Computed values

Formula & Symmetry & Method & Remark & top zone-centre optical mode [cm-1] \\
\hline
ZrSi$_{5}$C$_{4}$Ge$_{2}$ & R3 & MACE-MPA-0 (machine-learned potential) & without LO-TO splitting & 606 \\
Hf$_{2}$Mo$_{5}$N$_{7}$ & C2/m & DFT-PBE & without LO-TO splitting & 597 \\